Calculated properties

Within DFT-PBEsol, GaInO3 (#148) is found to have a mean electron mass of 0.18 electron masses.
Within DFT-PBEsol, ZrHfSrBaO6 (#129) (strained +1.5% in shear between [001] and [110]) is found to have a mean electron mass of 0.47 electron masses.
Si3Ge3N8 (#6) (+1% (001) biaxial strain) was studied in DFT-PBE, where its mean electron mass equals 0.36 electron masses.
Within DFT (r2SCAN), AlLuLa2O6 (#12) is found to have a mean electron mass of 1.06 electron masses.
Within PW91, pyrargyrite (Ag3SbS3) (R3c) (at 0.5 GPa) is found to have a mean electron mass of 0.43 electron masses.
In experiments on SnO2 (P42/mnm) at ambient pressure, the electron mass is 0.3 m_e (density-of-states). Within DFT (LDA), anatase-type tin dioxide (#141) (under an applied pressure of 9 GPa) is found to have a mean electron mass of 0.24 electron masses.
In5P4As (#119) (+0.75% (001) biaxial strain) was studied in DFT (r2SCAN), where its mean electron mass equals 0.06 electron masses.
A two-dimensional crystal of germanium diiodide (GeI2) was studied in MS2, where its mean electron mass equals 0.25 electron masses.